{"compound": "TiN(100) (clean surface)", "system": "reaction [C4H4N]* + MoO2Cl2 → Cl* + [C4H4N]MoO2Cl* at a full inhibitor layer of pyrrole (bound by pyrrole → C4H4N* + ½ H2; 3.9 per nm²), less one molecule per cell,, 1.78 nm² of surface per supercell", "method": "optB88-vdW//r²SCAN+rVV10", "remark": "not checked against measurements; in the adsorbed product the ligand only bridges to the surface", "ΔE, separated reactants → adsorbed products [eV]": -3.37}
{"compound": "amorphous SiO2 surface bearing 4.1 OH groups per nm²", "system": "reaction RuCpEt(CO)2 → Ru(C5H5)Et(CO)* + CO (RuCpEt(CO)2 = dicarbonyl(cyclopentadienyl)(ethyl)ruthenium) at a full inhibitor layer of bis(dimethylamino)dimethylsilane (bound by SiMe2(NMe2)2 + H* → SiC4H12N* + C2H7N; 2.1 per nm²), less one molecule per cell,, 1.45 nm² of surface per supercell", "method": "ωB97M-V//r²SCAN+rVV10", "remark": "not checked against measurements; a product has no bond to the surface, and might desorb; one patch of a glass that a learned potential made; the reference layer relaxed to a lower form; the slab has a lower form", "ΔE, separated reactants → adsorbed products [eV]": 0.97, "overall energy change of reaction from isolated reactants to isolated products [eV]": 1.42}
{"compound": "bare Cu(111)", "system": "reaction [C6H6N]* + Ta(NtBu)(NMe2)3 → NMe2* + [C6H6N]Ta(NtBu)(NMe2)2 (Ta(NtBu)(NMe2)3 = (tert-butylimido)tris(dimethylamido)tantalum) at a full inhibitor layer of aniline (bound by aniline → C6H6N* + ½ H2; 5.4 per nm²), 1.48 nm² cell", "method": "optB88-vdW//r²SCAN+rVV10", "remark": "not checked against measurements; a surface atom is drawn up, over an unknown barrier", "ΔE, separated reactants → adsorbed products [eV]": -0.04, "overall energy change of reaction from isolated reactants to isolated products [eV]": 1.57}
{"compound": "Mo(110)-(2×1)-O (0.5 ML, threefold hollow sites)", "system": "reaction Hf(NMe2)4 → C8H23HfN4* + H* (by C-H scission, on the surface's metal atoms; Hf(NMe2)4 = tetrakis(dimethylamido)hafnium) at a full inhibitor layer of butanethiol (bound by BuSH → C4H9S* + ½ H2; 5.0 per nm²), 1.82 nm² of surface per supercell", "method": "rev-vdW-DF2//r²SCAN+rVV10", "remark": "not checked against measurements; a product has no bond to the surface, and might desorb", "ΔE, separated reactants → adsorbed products [eV]": 1.12}
{"compound": "bare NiAl(110)", "system": "reaction MoCl5 → MoCl4* + Cl* at a full inhibitor layer of butanethiol (bound by BuSH → C4H9S* + ½ H2; 6.5 per nm²), 0.92 nm² cell", "method": "rev-vdW-DF2//r²SCAN+rVV10", "remark": "not checked against measurements; a surface atom is drawn up, over an unknown barrier; the inhibitors move aside, over an unknown barrier", "ΔE, separated reactants → adsorbed products [eV]": 0.76}
{"compound": "a-Al2O3 surface covered with fluorine at 7.2 atoms/nm²", "system": "reaction Hf(OtBu)4 → Hf(OtBu)3* + OtBu* (Hf(OtBu)4 = tetrakis(tert-butoxo)hafnium), 2.22 nm² of surface per supercell", "method": "r²SCAN+rVV10", "remark": "not checked against measurements; one patch of a glass that a learned potential made; the slab has a lower form", "ΔE, separated reactants → adsorbed products [eV]": -4.00}
{"compound": "clean β-Mo2N-type tetragonal W2N(001)", "system": "reaction Ru(EtCp)2 → C14H17Ru* + H* (by C-H scission, on the surface's metal atoms; Ru(EtCp)2 = bis(ethylcyclopentadienyl)ruthenium), 1.46 nm² of surface per supercell", "method": "r²SCAN+rVV10", "remark": "not checked against measurements; its electronic state is in doubt; the slab has a lower form", "E(adsorbed products) − E(separated reactants), with the surface annealed [eV]": -4.94}
{"compound": "amorphous Si3N4 slab terminated by F (4.3 per nm²) and NH (4.3 per nm²)", "system": "reaction N-H* + Ru(EtCp)2 → N-Ru(EtCp)* + EtCpH (Ru(EtCp)2 = bis(ethylcyclopentadienyl)ruthenium), 1.16 nm² of surface per supercell", "method": "HSE06-D3(BJ)//r²SCAN+rVV10", "remark": "not checked against measurements; its edge-sharing tetrahedra may be unusually reactive; one patch of a glass that a learned potential made; the slab has a lower form", "ΔE, separated reactants → adsorbed products [eV]": 0.67, "overall energy change of reaction from isolated reactants to isolated products [eV]": 2.35, "E_des of the gaseous product [eV]": 1.68}
{"compound": "amorphous MoO3 with 4.1 OH/nm² (model of the native oxide on Mo)", "system": "reaction Hf(MeCp)2Me2 → Hf(MeCp)2Me* + Me* (Hf(MeCp)2Me2 = dimethylbis(methylcyclopentadienyl)hafnium), 1.46 nm² of surface per supercell", "method": "ωB97M-V//r²SCAN+rVV10", "remark": "not checked against measurements; one patch of a glass that a learned potential made", "ΔE, separated reactants → adsorbed products [eV]": -1.82}
{"compound": "bare rhodium(111)", "system": "reaction Ru(EtCp)2 → Ru(EtCp)* + EtCp* (Ru(EtCp)2 = bis(ethylcyclopentadienyl)ruthenium) at a full inhibitor layer of (dimethylamino)trimethylsilane (bound by SiMe3(NMe2) → SiC5H14N* + ½ H2; 2.0 per nm²), less one molecule per cell,, 0.99 nm² of surface per supercell", "method": "optB88-vdW//r²SCAN+rVV10", "remark": "not checked against measurements; its electronic state is in doubt; r2SCAN+rVV10's magnetism here may be an artefact", "ΔE, separated reactants → adsorbed products [eV]": -1.56}
{"compound": "O-Mo(PhEt)(PhEt·H)*-modified a-TiO2 (4.1 OH per square nanometre), the chemisorbed product of O-H* + Mo(PhEt)2 → O-Mo(PhEt)(PhEt·H)*", "system": "reaction Mo(PhEt)(PhEt·H)* + H2 → MoH(PhEt)* + PhEt·H2, 1.46 nm² of surface per supercell", "method": "r²SCAN+rVV10", "remark": "not checked against measurements; one patch of a glass that a learned potential made; other bonds change too; the precursor's own reaction is doubtful", "ΔE, separated reactants → adsorbed products [eV]": 0.52, "overall energy change of reaction from isolated reactants to isolated products [eV]": 1.37, "E_des of the gaseous product [eV]": 0.85}
{"compound": "bare W(110)", "system": "reaction WF6 → WF5* + F* at a full inhibitor layer of acetylacetone (enol) (bound by Hacac → C5H7O2* + ½ H2; 2.7 per nm²), less one molecule per cell,, 1.48 nm² cell", "method": "rev-vdW-DF2//r²SCAN+rVV10", "remark": "not checked against measurements", "ΔE, separated reactants → adsorbed products [eV]": -3.50}